First-principles data

[HSE06-D3(BJ)//r2SCAN+rVV10] amorphous Si₃N₄ with NH₂ and NH surface densities of 4.3 and 4.3 nm⁻², etch step (*N)3SiF + HF(g) + HF(g) → (*N)2SiF2 + *NH + HF(g) (HF breaking the Si-N back bond, with a second HF as the proton's relay), fourfold-coordinated Si, initially 1.61 Å from F and 1.74/1.74/1.75 Å from its N neighbors, 1.74 Å bond dissociates, 1.16 nm² simulation cell (remark: its edge-sharing tetrahedra may be unusually reactive; one patch of a glass that a learned potential made; one site of one small amorphous model; the surface is metastable, as it has a lower form): calculated gap of the thin slab with its surface states (after the step, with any gaseous product gone) = 4.71 eV, highest occupied level of the slab (after the step, with any gaseous product gone, relative to vacuum) = -5.54 eV, lowest unoccupied level of the slab (after the step, with any gaseous product gone, relative to vacuum) = -0.82 eV
[HSE06-D3(BJ)//r2SCAN+rVV10] hydroxylated α-quartz SiO₂(0001) (9.7 geminal silanols/nm²), etch step (*O)SiCl3 + HF(g) → *OH + SiCl3F(g) (HF breaking the last Si-O back bond; once the site has reacted with 1 HCl), 1.44 nm² supercell: calculated gap of the thin slab with its surface states (before the step) = 7.47 eV, highest occupied level of the slab (before the step, relative to vacuum) = -8.95 eV, lowest unoccupied level of the slab (before the step, relative to vacuum) = -1.47 eV, calculated gap of the thin slab with its surface states (at the transition state) = 7.00 eV, calculated gap of the thin slab with its surface states (after the step, with any gaseous product gone) = 7.42 eV, highest occupied level of the slab (after the step, with any gaseous product gone, relative to vacuum) = -9.07 eV
[r2SCAN+rVV10] (2×1)-reconstructed Si(001) slab with the remaining surface sites capped by Cl atoms, reaction SiCl4(g) → SiCl3* + Cl* (dissociative adsorption) at the two atoms of one dimer (bare Si and bare Si), 2.36 nm² surface cell (remark: its k-points omit Γ, so the gap may be too wide): calculated gap of the thin slab with its surface states (before the step) = 1.16 eV, calculated gap of the thin slab with its surface states (at the transition state) = 1.64 eV, calculated gap of the thin slab with its surface states (with the products adsorbed) = 1.84 eV
[r2SCAN+rVV10] bare Si0.5Ge0.5(100), with buckled dimers (p(2×2)), etch step CCl4(g) → CCl2 (near the surface, with no covalent bond to it) + Cl (on 1 Ge) + Cl (on 1 Si) (CCl4 breaking its C-Cl bond), 1.22 nm² cell (remark: its k-points omit Γ, so the gap may be too wide; one random arrangement of the alloy): calculated gap of the thin slab with its surface states (before the step) = 0.57 eV, calculated gap of the thin slab with its surface states (with the products adsorbed) = 0.67 eV
[HSE06-D3(BJ)//r2SCAN+rVV10] Ge(100)-(2×1), with one H on each dimer atom, etch step (*Ge)2(*GeH)GeH + NH3(g) → (*Ge)2GeH(NH2) + *GeH2 (NH3 breaking the Ge-Ge dimer bond), 1.28 nm² cell (remark: its k-points omit Γ, so the gap may be too wide): calculated gap of the thin slab with its surface states (before the step) = 1.74 eV, highest occupied level of the slab (before the step, relative to vacuum) = -5.11 eV, lowest unoccupied level of the slab (before the step, relative to vacuum) = -3.37 eV, calculated gap of the thin slab with its surface states (with the products adsorbed) = 1.86 eV